crystal  case  method  dTS(O-C), breaking bond [Å]  ν_imag of the transition state (magnitude, slab frozen) [cm⁻¹]  net atomic Bader charges summed over the adsorbate in the transition state [e]  ZPE correction to Ea,fwd [eV]
Rh(100) surface reaction cyclo[CH(O)CHCH₂CH₂CHCH]* → 1,3-cyclohexadiene* + O*  chd: 1,3-cyclohexadiene  rev-vdW-DF2  2.03  387  -0.64  -0.08